At the OFR2 level, BaFPRu (space group P4/nmm) (remark: doubtful) shows a density of states within about 0.4 eV of the Fermi level of 0.297 states/eV per atom.
At the BLYP level, Ti on the Ag site (Ti_Ag) in L12 AgPt3 (site fraction 1/8) shows a density of states within about 0.4 eV of the Fermi level of 0.856 states/eV per atom.
According to r²SCAN, Mn on the Rh site (Mn_Rh) in rhodium bismuth sulfide RhBiS2 (space group R-3m) (14.3% Mn-doped) has a density of states within about 0.4 eV of the Fermi level of 0.224 states/eV per atom, a spin polarisation near the Fermi level of 32.67 %, a net spin moment of the cell of 3.715 μB and a largest spin moment on one atom of 3.675 μB.
According to r²SCAN, Sc4SiTe3 (space group P2/c) has a density of states within about 0.4 eV of the Fermi level of 0.450 states/eV per atom.